First-principles data

At the r2SCAN meta-GGA level, LiInSb4 (lithium indium antimonide) (space group Pnma, orthorhombic) shows a computed E_gap of 0.5 eV.

According to GGA-PBEsol, L10 IrTa has a shear modulus G of 123 GPa and a Young's modulus of elasticity of 325 GPa.